Computed values

CdHfSi₂O₇ in C2, monoclinic
functional: MACE-MPA-0 (machine-learned potential)
lowest zone-centre optic mode frequency (negative when imaginary): 17.77 1/cm

WMo₂TaO₈ in P2/m, monoclinic
functional: PET-MAD-S 1.6 (machine-learned potential)
shear modulus (VRH average): 118.0 GPa
E_VRH: 308.4 GPa
polycrystalline Poisson's ratio ν (Hill average): 0.307
polycrystalline longitudinal elastic wave velocity v_l: 7.073 km/s
polycrystalline transverse sound velocity: 3.736 km/s
elastic-constant Debye temperature T_D: 555.6 K

C₂₈H₁₄O₆ in P2₁/c, monoclinic, at 4 GPa
functional: r²SCAN+D3(BJ)
lattice constant a: 6.495 angstrom
unit-cell parameter b: 7.368 angstrom
c: 16.89 angstrom
volumetric mass density: 1.872 g/cm^3
average nearest-neighbor distance: 1.176 angstrom
minimum first-shell coordination distance d_min of C: 1.075 angstrom

Ti₂WPt₃ in P3m1, trigonal, at 3 GPa
functional: GGA-PBEsol
remark: doubtful: the average over energy may be far from the value at the Fermi level itself, and can even change the other way
density of states within about 0.2 eV of the Fermi energy: 1.095 states/eV per atom

Pd₅Cu₃ in C2/m, monoclinic
functional: r²SCAN+D3(BJ)-ATM
volume: 13.8 Å3/atom

HfVSb in I4/mmm, +1% biaxial strain in the (110) plane, other dimensions held
functional: BEEF-vdW
density of states within about 0.2 eV of the Fermi energy: 0.592 states/eV per atom
strain energy per atom: 3.943 meV per atom
average in-plane stress (tensile positive): 3.245 GPa

Hg3Mn4S3Te4 in R3m
functional: r²SCAN
enthalpy of formation: -0.48 eV atom⁻¹

Ba₂SrWO₆ in C2/m, monoclinic, ε_biax = +0.75% in the (010) plane
functional: GGA-PBEsol
strain energy per atom: 0.905 meV per atom
average in-plane stress (tensile positive): 1.464 GPa

MnCoNi₁₄ in Amm2, orthorhombic
functional: MACE-MPA-0 (machine-learned potential)
bulk modulus B: 198 GPa

TiNiFe2Ir2Al2 in P-4m2
functional: SevenNet-l3i5 (machine-learned potential)
remark: not the ground state
enthalpy of formation: -0.56 eV atom⁻¹

MnV₅B₈ in C2, monoclinic, -1.5% biaxial strain in (100), no Poisson relaxation
functional: r²SCAN
net magnetic moment μ: 0.16 Bohr magnetons per atom

MgRuIn in Amm2, orthorhombic, -3.6% biaxial strain in (001), no Poisson relaxation
functional: GGA-PBEsol
calculated band gap: 0.00 eV

VGa₂ in P6₂22, hexagonal
functional: DFT-LDA
remark: doubtful: it includes the strain energy of another functional's geometry
enthalpy of formation: -0.04 eV atom⁻¹

PrMnTiSn₂ in I4̄m2, tetragonal
functional: GGA-PBEsol
remark: doubtful
net magnetic moment μ: 0.81 Bohr magnetons per atom

Cs₃SO₄Br in P4̄3m, cubic
functional: HSE
enthalpy of formation: -1.83 eV atom⁻¹

Hg₃Ag in Pmm2, orthorhombic, keeping the Au₃Ag lattice
functional: GGA-PBEsol
remark: doubtful
⟨v_F⟩: 12.53 10⁵ m/s

CuPS₃ in P4₂/mnm, tetragonal, at 2 GPa
functional: SevenNet-l3i5 (machine-learned potential)
volume: 20.2 Å3/atom

BeCu₄S₅ in R3m, rhombohedral
functional: PET-OMat-S (machine-learned potential)
remark: without LO-TO splitting
highest Γ-point phonon frequency: 513 1/cm

TiAlMo₅ in Fmm2, orthorhombic
functional: BEEF-vdW
volume: 15.8 Å3/atom

SrCaSn₄ in P2/m, monoclinic
functional: BEEF-vdW
enthalpy of formation: -0.44 eV atom⁻¹

LaAg2BiS4 in P2/m
functional: GGA-PBEsol
volume: 21.6 Å3/atom

C₄H₁₀N₂O₂ in Pnma, orthorhombic, ε_biax = -0.8% in the (100) plane
functional: SevenNet-l3i5+D3(BJ) (machine-learned potential)
strain energy per atom: 0.166 meV per atom
average in-plane stress (tensile positive): -0.337 GPa

InGa2Al3P6 in P3m1
functional: GGA-PBEsol
remark: without LO-TO splitting
highest Γ-point phonon frequency: 461 1/cm

Co₃AlNi₄ in P2/m, monoclinic, keeping the Co₃CuNi₄ lattice
functional: GGA-PBEsol
net magnetic moment μ: 0.74 Bohr magnetons per atom